crystal & symmetry & theory & mean atomic volume [Å³ per atom] \\
\hline
Mn$_{3}$Sn$_{2}$S$_{2}$ & R-3m & SevenNet-l3i5 (machine-learned potential) & 17 \\